First-principles data

Rh4CuCd5 [P4/m, no. 83] | r2SCAN meta-GGA | energy of formation -0.11 eV/atom
Te4S5 [C2, no. 5] | r2SCAN+rVV10 | energy of formation 0.05 eV/atom